DFT results

[r2SCAN+rVV10] Pm-3m Sr3BiN(110) on F-43m AlSb(110): W_sep = 0.60 J/m^2, shortest interatomic distance across the interface = 2.88 angstrom, interface dipole Δ = -2.36 eV
[r2SCAN+rVV10] NbIr (100) [P4/mmm]/BiOF (001) [P4/nmm]: shortest interatomic distance across the interface = 2.12 angstrom, interface dipole Δ = -1.45 eV